Calculations on the (001) surface of Cu2ScAlCr8S16 (P-4m2) with r²SCAN (remark: may be polar) yield a surface formation energy of 0.69 J m⁻².